Simulation summary

Crystal, Space group, System, Method, Distance between V and its nearest neighbor S in the +1 charge state [Å], off-centre displacement of the V atom at charge +1 [Å], Distance between V and its nearest neighbor S in the 0 charge state [Å], off-centre displacement of the V atom at charge 0 [Å]
S3 Se1 Zn4, P-43m, "substitutional vanadium impurity at the zinc site, alloy with ordered site occupancies", DD-RSH-CAM, 2.32, 0.02, 2.41, 0.17